Crystal & Symmetry & System & Theory & Remark & Result \\
\hline
diamond cubic Si & Fd$\bar{3}$m & Zn–Se complex ($\mathrm{Zn_{Si}}$–$\mathrm{Se_{Si}}$), charge 0, atom: Si with 3 Si at 2.35 to 2.36 Å and 1 Se at 2.45 Å, 2.4 Å from the defect & r2SCAN ΔSCF & such values missed their lab check; one k-point can split like atoms by about 0.3 eV; the frozen core may make Si's shifts 10 to 20% too large & Si 2p core-level shift (CLS) referenced to the ideal bulk crystal 0.86 eV; initial-state contribution to the Si 2p core-level shift relative to the perfect crystal 0.93 eV; final-state relaxation contribution to the Si 2p BE shift from the perfect-lattice value -0.07 eV \\
model of the nitrided Si(001)–SiO$_2$ interface & - & Si atom (bonded to 1 F at 1.58 Å and 3 O at 1.61 Å; bonded to the added F; 5.7 Å into the amorphous SiO2 from the interface) at a Si dangling bond (backed by three O) with added F (charge 0; 5.6 Å into the amorphous SiO2 from the interface) in a stack & r2SCAN ΔSCF on HSE06 geometries & atoms' shifts narrowly missed their lab check; one small model of the interface; the frozen core made Si's shifts 12% too large in test molecules & Si 2p chemical shift relative to the same atom in the absence of the defect 1.02 eV \\